Calculations on the Mg-Cu-Au-In compound MgCuAuIn [F-43m] with DFT (r2SCAN) yield an interband contribution to ε$_{2}$ at 0.5 eV of 41, an interband contribution to ε$_{2}$ at 0.75 eV of 22, an interband contribution to ε$_{2}$ at 1 eV of 11, an interband contribution to ε$_{2}$ at 1.25 eV of 9.5, an interband contribution to ε$_{2}$ at 1.5 eV of 20 and an interband contribution to ε$_{2}$ at 2 eV of 31.
With DFT (r2SCAN), we obtain for LaNiRhGa2 [P4/nmm] a R(450 nm) of 55 %, a R(550 nm) of 58 %, a R(633 nm) of 58 % and a R(650 nm) of 58 %.